Simulation summary

We ran RPBE on S substituting for Ni at the coincidence interface of Si-terminated NiSi2(111) with N-terminated TiN(111) (one solute per 0.88 nm² of interface, lattice-matched at 7:12 surface cells with a 10.9° twist, mismatch strain of -2.8% and -2.8% taken up by TiN) (remark: not checked against measurements; an idealized interface, with no sites tried inside the TiN) and found that its minimum segregation energy over all sites, relative to a substitutional site in bulk NiSi2 (negative if bound) is -3.05 eV.
When Al substituting for Ni at the coincidence interface of Si-terminated NiSi2(111) with O-terminated α-quartz SiO2(0001) (solute on an Ni site 1.3 Å from the interface, one per 0.88 nm², 7:4 cell match, 19.1° rotation, SiO2 strain 2.4% and 2.4%) is calculated with r²SCAN (remark: not checked against measurements; an idealized interface, with no sites tried inside the SiO2; the partner has distorted), the segregation energy E_seg (zero: solute substituting in bulk NiSi2, negative: bound) is -1.64 eV.